Simulation summary

compound  case  method  remark  core-level C 1s binding-energy shift (relative to C bonded to H, 2 C and Hf in gaseous Hf(MeCp)2Me(OMe), a mean over 4 such atoms) [eV]
hydroxylated (-111) face of monoclinic-phase HfO2 bearing 2.3 terminal and 2.3 bridging OH groups per square nanometer  C atom (in C12H14Hf; bonded to H, 2 C and Hf; one of 8 alike) of the adsorbed product of the step O-H* + O-Hf(MeCp)2(OMe)* → (O)2Hf(MeCp)2* + MeOH (earlier: Hf(MeCp)2Me(OMe) binds at O-H and loses Me as CH4), coverage = 0.76/nm2  HSE06 ΔSCF on r2SCAN+rVV10 geometries  not checked against measurements; the product may have lower forms  -0.07